{"formula": "bare (111) face of Cu₂O", "case": "surface Cu atom (bonded to O; 1.1 Å below the adsorbate-free surface's top heavy atom; one of 4 alike) beside reacted 1,3-dimethylimidazol-2-ylidene (turned into C5H8N2O (with O from the slab, with no bond to the surface)), surface coverage 0.81 nm⁻²", "xc": "r²SCAN ΔSCF on r²SCAN+rVV10 geometries", "remark": "its lab check passed, but had no case like this; another termination may be more stable; the surface is metastable, as it has a lower form; includes a rearrangement of the slab; other products may be lower; less sure for a transition metal in a compound", "core-level Cu 2p3/2 binding-energy shift (relative to the substrate's own line) [eV]": 0.18, "initial-state part of the Cu 2p3/2 shift (relative to the substrate's own line) [eV]": 0.14, "final-state (screening) part of the Cu 2p3/2 shift (relative to the substrate's own line) [eV]": 0.04}